Simulation summary

the gas-phase oxidative addition Ru(CO)4 + H2S → RuH(SH)(CO)4 by ωB97X-D3(BJ) -> ΔS of reaction at 1 bar and 298 K -156.4 J/(mol K), change in zero-point energy on reaction 10.0 kJ/mol
vapor-phase conversion of AlF3 and SnCl4 into AlClF2 and SnCl3F by exchange of ligands by ωB97X-D3(BJ) -> ΔS of reaction at 1 bar and 298 K 23.4 J/(mol K), change in zero-point energy on reaction -0.4 kJ/mol
the gas-phase abstraction SiH(N(CH3)2)3 + F → SiH(N(CH2)(CH3))(N(CH3)2)2 + HF by ωB97X-D3(BJ) -> ΔS of reaction at 1 bar and 298 K 28.0 J/(mol K), change in zero-point energy on reaction -11.1 kJ/mol
gas-phase addition reaction of WOF4 with Si2H6 giving W(SiH3O)(SiH3)F4 by ωB97X-D3(BJ) -> ΔS of reaction at 1 bar and 298 K -136.9 J/(mol K), change in zero-point energy on reaction 6.9 kJ/mol
vapor-phase conversion of HfH3I and AlH3 into HfH4 and AlH2I by exchange of ligands by ωB97X-D3(BJ) -> ΔS of reaction at 1 bar and 298 K -1.8 J/(mol K), change in zero-point energy on reaction 0.0 kJ/mol
the gas-phase protolysis MnCp2 + HI → MnCpI + CpH by ωB97X-D3(BJ) (remark: a ground state's spin is unsure) -> ΔS of reaction at 1 bar and 298 K 14.0 J/(mol K), change in zero-point energy on reaction 15.1 kJ/mol
gas-phase reaction of Sc(N(CH3)2)3 with HBr to form Sc(N(CH3)2)2Br and HN(CH3)2 by ωB97X-D3(BJ) -> ΔS of reaction at 1 bar and 298 K 26.7 J/(mol K), change in zero-point energy on reaction 17.6 kJ/mol
gas-phase conversion of SiH2Cl2 to PH2SiH2Cl via protonolysis by PH3 with release of HCl by ωB97X-D3(BJ) -> ΔS of reaction at 1 bar and 298 K 1.1 J/(mol K), change in zero-point energy on reaction -3.0 kJ/mol